DFT results

Sm8Pd7ZnSb16 (I-4m2) by DFT (r2SCAN) -> bulk modulus K 74 GPa
Ti5Al2C3 MAX phase by DFT (r2SCAN) -> bulk modulus K 159 GPa
double perovskite LiBa2ReO6 by DFT (r2SCAN) -> bulk modulus K 94 GPa
Zr2CN (R-3m) by DFT (r2SCAN) -> bulk modulus K 244 GPa